Simulation summary

PtRh3Mn in P2_1/m, monoclinic, (010) facet, d_slab = 5.7 Å by PBEsol (remark: not the ground state) → N(E) within ~0.2 eV of EF 1.437 states/eV per atom, spin polarisation of the electronic states near the Fermi level 13.95 %, largest local spin magnetic moment μ_spin 3.696 Bohr magnetons
Ga4AlSb3Se3 in Pmm2, orthorhombic by MS0 → computed band-gap energy 0.63 eV
AgSnSiAs3 in P1 by SG4 (remark: doubtful: it includes the strain energy of another functional's geometry) → mixing energy relative to AgSn2As3 and AgSi2As3 in the Cc structure -0.874 meV per atom
YB in Cmcm, orthorhombic, (100) facet, d_slab = 7.0 Å by HISS → vacuum work function 3.85 eV